Simulation summary

LAK on r2SCAN geometries gives a Ga atom (bonded to 5 O at 1.88 to 2.03 Å) in a-Ga-Zn-O (cation ratio Ga:Zn = 2:1) (defect-free, quenched sample 3) (remark: such values missed their lab check; a learned potential made the glass; the sign means little, as η is near 1) a quadrupole interaction constant C_Q of the ⁷¹Ga nucleus of -13.7 MHz.
PBEsol on HSE06 geometries predicts that Ti substituting for Zr in monoclinic zirconium(IV) oxide (charge -1, spin 1/2, about C1 symmetry, nucleus: Ti with 7 O at 2.03 to 2.34 Å, part of the defect and with the most spin) (remark: transition-metal guests' couplings missed their lab check; the orbital term is left out, and may be large) has an axial component of the ⁴⁷Ti hyperfine tensor, (A∥ − a_iso)/2 of 14.2 MHz.
RPBE gives Ni-doped Σ11 (332)[1-10] symmetric tilt grain boundary in fcc Cu (one solute atom per 1.20 nm²) (remark: only its sign in r2SCAN was checked against measurements) a solute-induced change in the work of separation per solute atom in the Rice-Wang model, lowest-energy site on either fracture surface (negative = embrittling) of 0.01 eV.
PBEsol on HSE06 geometries gives Zn on Mg's site in MgO (Fm-3m) (charge +1, spin 1/2, about D2h symmetry, nucleus: Zn with 6 O at 2.02 to 2.13 Å, part of the defect, 2.02 Å from the atom with the most spin) (remark: not a gapped ground state in this method; the isotropic part lacks core polarization) an a_iso(⁶⁷Zn) of -27.3 MHz and an axial component (A∥ − A_iso)/2 of the ⁶⁷Zn hyperfine tensor of 13.2 MHz.
harmonic transition-state theory on RPBE//rev-vdW-DF2 gives the elementary step MoCl4* + Si* ⟶ MoCl3* + SiCl* on Si-precovered Mo(321) at 5.4 Si per nm² (1.11 nm² cell) (remark: it may split as it lands; may be too fast, as any rise to the separated fragments isn't counted) a log10 of the forward rate coefficient in s⁻¹ per surface site at 200 °C, for unit coverages of the reactants of 10.6, a log10 of the forward rate coefficient in s⁻¹ per surface site at 300 °C, for unit coverages of the reactants of 10.9 and a log10 of the forward rate coefficient in s⁻¹ per surface site at 400 °C, for unit coverages of the reactants of 11.2.
binary-encounter-Bethe (BEB) theory on G0W0 levels//ωB97X-D3(BJ) predicts that gaseous Sn(SH) (name: (sulfanyl)tin) (remark: not checked against measurements) has a total ionization cross section at an incident electron energy of 50 eV of 9.69 Å², a total ionization cross section at an incident electron energy of 70 eV of 9.32 Å², a total ionization cross section at an incident electron energy of 100 eV of 8.36 Å², a total ionization cross section at an incident electron energy of 200 eV of 5.92 Å², a total ionization cross section at an incident electron energy of 500 eV of 3.19 Å² and a total ionization cross section at an incident electron energy of 1000 eV of 1.86 Å².
r2SCAN+rVV10 predicts that a bilayer of BiTeCl (Te-Bi-Cl from the bottom) in AbC AbC stacking (sites lettered from the bottom, anions in capitals) (remark: not checked against measurements) has a valence band maximum with respect to the top-side vacuum level, at 0.28 of the Γ→K distance of -7.101 eV, a wavefunction weight on layer 1 from the bottom at the valence band edge Ev of 4 %, a wavefunction weight on layer 2 from the bottom at the valence band edge Ev of 96 %, a conduction band edge at Γ with respect to the vacuum level above the slab of -5.903 eV, a layer 1 character of the conduction-band minimum (bottom layer = 1) of 94 % and a layer 2 character of the conduction-band minimum (bottom layer = 1) of 6 %.
HSE06 on r2SCAN geometries gives an In atom (bonded to 4 O; to 5 O without the defect; 2.37 Å from the defect) at an O vacancy (charge +2; the missing O was bonded to 4 In and 1 Zn; nearest metals Zn at 2.3 Å, In at 2.4 Å, In at 2.4 Å, In at 2.5 Å and In at 2.8 Å) in amorphous In-Zn oxide (In:Zn = 2:1) (remark: such values missed their lab check, which had only other elements; a learned potential made the glass; includes a lasting rearrangement of the glass; the sign means little, as η is near 1) a ¹¹⁵In quadrupolar coupling constant C_Q of -290 MHz.
G0W0@ωB97X-D3(BJ)//ωB97X-D3(BJ) gives gaseous TeEtCl (name: chloro(ethyl)tellurium) (remark: not checked against measurements) a binding energy of the occupied level numbered 2 from the HOMO, degenerate sets counted once of 10.5 eV, a binding energy of the occupied level numbered 3 from the HOMO, degenerate sets counted once of 12.0 eV, a binding energy of the occupied level numbered 4 from the HOMO, degenerate sets counted once of 12.7 eV, a binding energy of the occupied level numbered 5 from the HOMO, degenerate sets counted once of 13.4 eV, a binding energy of the occupied level numbered 6 from the HOMO, degenerate sets counted once of 13.8 eV and a binding energy of the occupied level numbered 7 from the HOMO, degenerate sets counted once of 15.0 eV.
BEEF-vdW on rev-vdW-DF2 geometries predicts that an ordered monolayer of the alcohol C18H38O (R-OH → RO* + H*, R = octadecyl, H* on a surface anion) on clean β-Ga2O3(010) slab (remark: this kind of calculation missed its lab check; at one density or more, includes a rearrangement of the surface) has a SAM packing density with the lowest energy per adsorbate (1.46 vs 2.91 vs 4.37) of 1.46 molecules/nm².
RPBE gives H diffusion along the (11-23)[1-100] symmetric tilt grain boundary in hcp Ru (remark: the same calculation in r2SCAN missed its lab check) a H interstitial migration barrier along [1-100] of 0.27 eV and a H interstitial migration barrier along [11-2-2] of 0.48 eV.
r2SCAN+rVV10 predicts that the reaction GeH3* → GeH2* + H* (decomposition of an adsorbed fragment; the group's H moves to a surface Ge atom that is three or more bonds from its site) at the two atoms of one dimer (Ge-GeH3 and Ge-H) on otherwise adsorbate-free Ge(001)-(2×1) (2.56 nm² cell) has a zero-point energy correction to the reaction energy of -0.03 eV.
harmonic transition-state theory on RPBE//rev-vdW-DF2 predicts that the reaction CHCCHCHCO* → CHCHCCH* + CO* on Pt(111) has a log10(kf/s⁻¹) at 200 °C of 7.4, a log10(kf/s⁻¹) at 300 °C of 8.5, a log10(kf/s⁻¹) at 400 °C of 9.3 and a base-10 logarithm of the per-site reverse rate constant in s⁻¹ at 300 °C and unit coverages of 4.0.
HSE06 ΔSCF gives a Si atom (bonded to 3 O at 1.62 to 1.69 Å and 1 Si at 2.38 Å; 1.3 Å from the defect's centre; 1.1 Å into the amorphous SiO2 from the SiO2/HfO2 interface nearest the channel's upper face) at an O vacancy (charge 0; 2.1 Å into the amorphous SiO2 from the SiO2/HfO2 interface nearest the channel's upper face) in a stack of HfO2/SiO2/(001) Si heterostructure (remark: atoms' shifts narrowly missed their lab check; one small model of the interface; the frozen core made Si's shifts 12% too large in test molecules; includes this model's interface dipole) a Si 2p binding energy shift with respect to the average in the interior of defect-free silicon of 3.00 eV.
PBEsol ΔSCF on r2SCAN geometries gives an added Al atom (bonded to 1 O at 1.78 Å and 4 N at 1.93 to 2.23 Å; in the electrode's outer plane) at Al on Ta's site (in the electrode's outer plane) in a stack of amorphous HfO2 layer between (001)-oriented TaN electrodes with an additional 4.8 oxygen atoms per square nanometre (remark: atoms' shifts narrowly missed their lab check; one small model of the interface; the stack has a lower, rebuilt form; the oxide's binding energies are probably too high) a Fermi-level-referenced Al 2p binding energy (calibrated with one measured line) of 74.66 eV.
a mean-field microkinetic model on r2SCAN+rVV10//rev-vdW-DF2 (worse than guessing on published processes) gives the thermal ALD cycle Co(CH2CHCH2)(CO)3 → purge → SiH4 → purge for CoSi2 on the Si-terminated (111) surface of CoSi2 (doses: 10 Pa for 2 s then 100 Pa for 10 s, with 5 s purges) (remark: this model missed its lab check; growth from the precursor alone may be false; the model has no sink for the precursor's carbon, so any that stays limits growth; unlimited, CVD-like growth from an endless supply of gas, with solid C favoured) a net growth per cycle (GPC) of Co at 300 °C of 2.7 atoms/nm², a net growth per cycle (GPC) of Si at 300 °C of 5.5 atoms/nm², a net growth per cycle (GPC) of Co at 400 °C of 8.8 atoms/nm² and a net growth per cycle (GPC) of Si at 400 °C of 18 atoms/nm².
rev-vdW-DF2 gives the AcBbA BcCaB configuration of double-layer Al2Te3 (α-In2Se3 structure type, inner cations tetrahedral, outer cations octahedral) (sites lettered from the bottom, anions in capitals) (remark: not checked against measurements) a VBM relative to the vacuum level above of -5.702 eV and an energy of the conduction band bottom with the top-side vacuum level set to zero of -4.951 eV.
RPBE//rev-vdW-DF2 gives the Si2Cl6* → 2 SiCl3* step on the Si-terminated Mo3Si(110) surface at a precoverage of 3.0 N(CH3)2 per nm² (1.35 nm² cell) (remark: the layer rearranges into a higher form than its reference, and a lower one may exist; no saddle was found on the path; it binds differently on the clean surface; the clean surface's value is doubtful) a ΔE_max of the proposed path (covered − clean surface, gas-phase reference) of 1.89 eV.
B3LYP-D4/C-PCM predicts that edge Si-H bond cleavage of SiH-H by NH2O⁻ in water, on a ten-atom Si cage terminated with H like a (100) face (silicon cluster model) (3 further explicit waters, etchant at 1 mol/L, associative path) (remark: this method missed its lab check) has a Gibbs free energy increase at 25 °C between the two points that define the ωB97M-V barrier of 78.8 kJ/mol.
rev-vdW-DF2//r2SCAN+rVV10 predicts that the removal of one surface atom as NH3(g) on AlN(0001), with OH on three in four of the top Al atoms and H2O on the rest, after adsorbing 2.0 HF per nm² (1.00 nm² cell) (remark: not checked against measurements; a rebuilt layer, which a real surface needn't reach; an upper bound; the polar slab has an unscreened field; the starting surface has a lower form) has a lowest-energy removal cost among the sites examined, any ligands taken off the surface of 0.38 eV.
r2SCAN+rVV10 predicts that the HF/α-Al2O3(1-102) adsorption system (8.2 molecules nm⁻², initially clean surface) (1.22 nm² cell) has a highest occupied state of the slab's upper half relative to the vacuum level of -9.76 eV and a conduction band minimum of the slab's upper half relative to vacuum of -2.40 eV.
PBE0-D3(BJ)//ωB97X-D3(BJ) predicts that the vapor-phase oxidative addition (OA) step Ni(PF3)3 + CH4 → NiH(CH3)(PF3)3 (remark: the same calculation in ωB97M-V missed its lab check on transition metals' reaction enthalpies; a species has a lower, rearranged form) has a ΔH_rxn at 298 K of 74.7 kJ/mol.
HSE06-D3(BJ)//r2SCAN+rVV10 with a CCSD(T) cluster correction predicts that the reaction Cl* + H* → HCl(g) (recombinative desorption) at the two atoms of the upper terrace's last dimer (Si-Cl and Ge-H) on otherwise H-covered Si(001)-2×1 with rebonded SB steps (4.73 nm² cell) (remark: r2SCAN+rVV10 missed its lab check on barriers; no saddle was found) has an energy barrier of 2.58 eV.
HSE06 gives In on Bi's site in rhombohedral Bi2Te3 (R-3m) (with the pure elements as reservoirs) (remark: not checked against measurements) a defect formation enthalpy with the Fermi energy at midgap of -0.15 eV, a most stable charge state with the Fermi level at midgap of 0.00 e, a charge-state 0 formation energy (EF at the VB maximum) of -0.15 eV, a charge-state -1 formation energy (EF at the VB maximum) of 0.68 eV and a charge-state -2 formation energy (EF at the VB maximum) of 1.54 eV.